A neutral S vacancy in K3NaS2O8 in P-3m1 (28-atom cell) was studied in SCAN (remark: doubtful), where its computed largest eigenvalue gap in the neighborhood of the Fermi level equals 2.217 eV.